First-principles data

OSbSe (C2, monoclinic), 2D form, 4L / HSE06+D3(BJ) / E_vac − E_VBM 5.35 eV
MgLaNO (Pca21), (100) surface, 5.7 Å film / AM05 / E_vac − E_VBM 3.13 eV
Ag2Ba2Se5Th (C2/m, monoclinic), (100) slab, d_slab = 19.0 Å / HSE03 / E_vac − E_VBM 4.62 eV
CsNaTe (P4/nmm), (100) surface, 7.9 Å film / r²SCAN+D4 / E_vac − E_VBM 3.93 eV
AgInS2 (Pna2_1, orthorhombic), (100) slab, d_slab = 7.0 Å / HSE06 / E_vac − E_VBM 6.44 eV
TlInF3 (C2/m), (010) surface, 4.4 Å film / r²SCAN / E_vac − E_VBM 6.75 eV
Cu2SSe2Sn (Cmc2_1, orthorhombic), (110) slab, d_slab = 11.8 Å / HSE06 / E_vac − E_VBM 5.70 eV
Cs2Cd2OSe2 (C2/m), (010) surface, 4.3 Å film / EV93 / E_vac − E_VBM 2.56 eV
In3GaAl2N6 (C2), (100) surface, 14.9 Å film / HSE06 / E_vac − E_VBM 5.86 eV
Ag2F4Pd, film with its surfaces parallel to the (010) planes, thickness: approx. 9 Å, indexing: ordered cell, substitution: H for outermost F / PBEsol / E_vac − E_VBM 5.67 eV
Mg2N2Zn (I4/mmm, tetragonal), (110) slab, d_slab = 13.3 Å / TASK / E_vac − E_VBM 4.11 eV
BiSb2GaSe6 (Cm), sheet, 3 layers / HSE06 (remark: doubtful) / E_vac − E_VBM 5.86 eV
ordered In0.8Ga0.2P0.8As0.2 (Imm2, orthorhombic), (100) slab, d_slab = 8.2 Å / r²SCAN / E_vac − E_VBM 5.29 eV
ordered Mg0.4Zn0.6Se0.4Te0.6 (R3m, rhombohedral), (11-20) slab, d_slab = 4.3 Å / HSE06 / E_vac − E_VBM 6.01 eV
Ca2MgO3 (P-3m1, trigonal), (11-20) slab, d_slab = 6.5 Å / TASK / E_vac − E_VBM 3.67 eV
Al2AsBP2 (P3m1, trigonal), (11-20) slab, d_slab = 3.7 Å / PBEsol+D3(BJ) / E_vac − E_VBM 5.47 eV
K3Na3Bi2 (P3m1), (11-20) surface, 8.4 Å film / HSEsol / E_vac − E_VBM 2.90 eV
Rb2WF4Cl2 (C2/m), (010) surface, 12.3 Å film / r²SCAN+SOC / E_vac − E_VBM 2.88 eV
NaAg2Cl3 (I4/mmm), (100) surface, 7.8 Å film / HSE06 / E_vac − E_VBM 6.40 eV
Br6Li2Th (P-31m, trigonal), 2D form, 2L / rVV10 / E_vac − E_VBM 7.49 eV
LiPSr (P-6m2, hexagonal), (11-20) slab, d_slab = 6.4 Å / r²SCAN+D4+SOC / E_vac − E_VBM 3.25 eV
BeCN2 (I-42d, tetragonal), (110) slab, d_slab = 8.1 Å / r²SCAN+D4 / E_vac − E_VBM 6.82 eV
SrAg2Te2 (I4/mmm), (100) surface, 4.2 Å film / HLE17 / E_vac − E_VBM 5.13 eV
O3Te (C2/m, monoclinic), 2D form, 3L / r²SCAN+rVV10 / E_vac − E_VBM 9.58 eV